Computed values

| Formula | Space group | System | Theory | Remark | Result |
|---|---|---|---|---|---|
| Mo2S3Se | P-3m1 | +3% biaxial strain in the (0001) plane, other dimensions held | LDA | - | directionally averaged hole effective mass (harmonic mean) 0.678 m0; E_strain 26.97 meV atom⁻¹; average in-plane stress (tensile positive) 7.590 GPa |
| CrInO₃ | Pna2₁, No. 33 | +2.4% biaxial strain in (100), no Poisson relaxation | PBE | - | mean nearest-neighbour distance 2.054 angstrom; shortest In–X distance (X in the first shell) 2.175 angstrom; longest In bond length in the first coordination shell 2.447 angstrom |
| InHfBaSi₂ | Cmmm, No. 65 | P = 1.5 GPa | PBE | - | cell length a 10.82 angstrom; b lattice parameter 11.41 angstrom; c-axis length 3.869 angstrom; mass density 6.766 g/cc; mean nearest-neighbour distance 2.759 angstrom; shortest Si–X distance (X in the first shell) 2.343 angstrom |
| FeScLa₂O₆ | R3̄, No. 148 | P = 20 GPa | PBEsol+U | - | calculated band gap Eg 1.41 eV |
| MgCdS2 | R3m | -3% biaxial strain in the (10-10) plane | PBEsol | - | static dielectric constant κ 7.8 |
| AlGa₂InAs₄ | Cm, No. 8 | uniaxial strain ∥ [001]: -1.5% | TASK | - | directionally averaged hole effective mass (harmonic mean) 0.201 m0 |
| BiInSb₄Se₆Te₃ | - | sheet, biaxial in-plane strain ε = +2.4% | r²SCAN+D4 | - | calculated band gap Eg 0.81 eV |
| Zn₂Eu₂As₃ | C2/m, No. 12 | - | PBE+U | - | formation energy per atom -0.80 eV per atom |
| Pb₂SSe | - | sheet | LDA (VWN) | - | calculated band gap Eg 1.23 eV |
| Nb₅TaAs₆ | P6̄m2, No. 187 | - | r2SCAN | - | formation energy per atom -0.77 eV per atom |
| NiCu5 | C2/m | -2% biaxial strain in the (001) plane | PBEsol | doubtful | average in-plane stress (tensile positive) -8.107 GPa |
| Ru₂CaPbO₆ | I4̄2m, No. 121 | - | MACE-MPA-0 (machine-learned potential) | - | average volume per atom 12.3 A^3/atom |